According to DFT-PBEsol, Nb2MoAu2 (space group I4/mmm) has a lowest optical phonon at the zone centre (negative if imaginary) of 101.2 cm⁻¹.
According to DFT-HSE06, orthorhombic B2 Ga2 Ru3 (space group Cmmm, no. 65) has a lowest optical phonon at the zone centre (negative if imaginary) of 43.17 cm⁻¹.